Formula, Space group, Functional, Work of adhesion to Au(111) by r2SCAN+rVV10 [J/m²]
CrLa2O6, "C2/c, No. 15", r²SCAN+rVV10, 0.65